Calculated properties

| Crystal | System | Functional | Remark | log10(k_reverse [s⁻¹]) at 125 °C, incl. ZPE | log10(k_reverse [s⁻¹]) at 400 °C, incl. ZPE |
|---|---|---|---|---|---|
| vacant O site near the interface of SiO₂ on 4H-SiC (0001) and (000-1) | 5.2 Å into the amorphous SiO2 from interface 1, the Si face, (0001), of 4H-SiC against SiO2, total charge 0, reaction: Si-Si + a free H atom → Si• + H-Si, or a bridge of H | r2SCAN + transition-state theory with a kT/h prefactor | one path at one site in one model; more than one step, with one saddle converged; not checked against measurements | -9.3 | 0.0 |
| dangling bond of O3≡Si• type near the SiO₂/Si₀.₇₅Ge₀.₂₅(110) interface (Si₀.₇₅Ge₀.₂₅ strained to Si) | 4.3 Å into the amorphous SiO2 from interface 2, total charge 0, reaction: Si-H + HF → Si-F + H2 | r2SCAN + transition-state theory with a kT/h prefactor | one path at one site in one model; the products have a lower arrangement; not checked against measurements | -18.5 | -5.4 |
| a Ga dangling bond (backed by three As) near the interface of Al2O3 on In0.5Ga0.5As(110) | 0.8 Å into the In0.5Ga0.5As from interface 2, the lower (110) face of In0.5Ga0.5As against Al2O3, total charge 0, reaction: Ga-H → bare Ga + H in a nearby bond | RPBE + transition-state theory with a kT/h prefactor | one path at one site in one model; the bonds that change differ from those named; the products have a lower arrangement; not checked against measurements | 7.9 | 10.2 |
| regular Al-O bond near the interface of Al₂O₃ on Si(001) | 1.8 Å into the amorphous Al2O3 from interface 1, the upper (001) face of Si against Al2O3, total charge 0, reaction: Al-O + H2O → Al-OH + H-O | HISS + transition-state theory with a kT/h prefactor | one path at one site in one model; an end point may not be fully relaxed; more than one step, with one saddle converged; not checked against measurements | 2.5 | 7.0 |
| an O vacancy near the interface of amorphous Hf0.5Zr0.5O2 on amorphous SiO2 | 0.3 Å into the amorphous Hf0.5Zr0.5O2 from interface 1, total charge 0, reaction: the O vacancy + H2 → 2 H on its cations | HISS + transition-state theory with a kT/h prefactor | one path at one site in one model; the H2 is bound to the site; not checked against measurements | -4.9 | 2.6 |
| O vacancy close to the o-HfO₂(100)/a-SiO₂ heterointerface | 5.0 Å into the amorphous SiO2 from interface 1, total charge 0, reaction: Si-Si + a free H atom → Si• + H-Si, or a bridge of H | HISS + transition-state theory with a kT/h prefactor | one path at one site in one model; an end point may not be fully relaxed; may include a change elsewhere in the stack; more than one step, with one saddle converged; the path dips below its end; not checked against measurements | -1.2 | 4.8 |
| regular (non-defect) O atom near the interface of an amorphous Al₂O₃ overlayer on SnO(001) | 2.6 Å into the amorphous Al2O3 from interface 2, total charge +1, reaction: O-H → H on another O, sought towards the channel's middle | HSE06+D3(BJ) + transition-state theory with a kT/h prefactor | one path at one site in one model; not checked against measurements | -1.3 | 4.8 |
| Si dangling bond bonded to two O atoms and one Si atom near the interface between SiO₂ and Si(110) | 1.4 Å into the amorphous SiO2 from interface 1, total charge 0, reaction: among the atoms of Si• + H2S, a step that breaks S-H and forms Si-H | RPBE + transition-state theory with a kT/h prefactor | one path at one site in one model; a more direct path may be much lower; the products have a lower arrangement; not checked against measurements | 10.1 | 11.5 |
| ordinary bond between two Si atoms near the boundary between SiO₂ and Si₀.₅Ge₀.₅(001) epitaxially strained to Si | 1.6 Å into the Si0.5Ge0.5 from interface 1, total charge 0, reaction: Si-Si + NH3 → Si-NH2 + H-Si | HSE06 + transition-state theory with a kT/h prefactor | one path at one site in one model; the bonds that change differ from those named; an end point may not be fully relaxed; not checked against measurements | -7.7 | 0.9 |